crystal; space group; functional; result
T′-Eu2CuO4; -; r2SCAN+U; "n(O 2p) per atom summed over filled states 4.9; centroid of the occupied O 2p PDOS (E_VBM = 0) -2.52 eV"
HfSnTe3; Pnma; r2SCAN+rVV10; "n(Te 5p) per atom summed over filled states 4.4; centroid of the occupied Te 5p PDOS (E_VBM = 0) -2.63 eV"
CsRb3Np2Te6; C2/m; r2SCAN+rVV10; "n(Cs 5p) per atom summed over filled states 6.0; occupied Cs 5p band center relative to the Fermi level -8.07 eV; n(Rb 4p) per atom summed over filled states 6.0; occupied Rb 4p band center relative to the Fermi level -11.31 eV; n(Np 6d) per atom summed over filled states 2.2; n(Np 5f) per atom summed over filled states 4.0"
KTl2Cu2F7; I4/mmm; r2SCAN+U; "n(Cu 3d) per atom summed over filled states 9.1; centroid of the occupied Cu 3d PDOS (E_VBM = 0) -3.58 eV; n(F 2p) per atom summed over filled states 5.7; centroid of the occupied F 2p PDOS (E_VBM = 0) -3.41 eV"